Mo2CoNi [Pmmm] by SevenNet-l3i5 (machine-learned potential) => heat of formation 0.0 eV per atom
ordered In0.2Al0.8P0.6As0.4 [Imm2], (1 0 0) surface, film thickness 8.0 Å by LDA => IP 5.5 eV
TiCo3, film with its surfaces parallel to the (111) planes, slab thickness of about 8 Å by r2SCAN (remark: doubtful) => workfunction 5.0 eV
magnesium iodide, two-dimensional (2D) nanosheet by PBE => calculated band gap 3.7 eV
MgHgSeTe [P3m1], (11-20) surface, 8.9 Å film by PBEsol => average nearest-neighbour interatomic distance 2.614 Å, extent of the slab's atomic coordinates along the surface normal 7.387 Å, shortest interatomic distance 2.512 Å
SrMg2N2 [P-3m1], (11-20) surface, 5.5 Å film by PBEsol => IP 2.8 eV
TaSiC2 [P63mc] by PBEsol => cell length a 3.190 Å, lattice constant c 11.05 Å
In2GaP3 [P3m1], (11-20) surface, film thickness 6.1 Å by PBE0@PBE => E_vac − E_CBM 4.2 eV
Ge5C3 [P-43m] by r2SCAN => density 5.765 g/cm^3, average nearest-neighbour interatomic distance 2.084 Å, cell length a 4.863 Å, average distance from C to its 4 nearest neighbors 2.059 Å, average distance from Ge to its 4 nearest neighbors 2.140 Å
tungsten trisulfide [P4/ncc] by r²SCAN+D3(BJ) => cell volume per atom 24 Å^3/atom
InBiSc2Te6 [Pm] by PBE+D3(BJ) => calculated band gap 0.0 eV
Bi2S3 [R-3m], sheet, 2 layers by HSE03 => IP 6.4 eV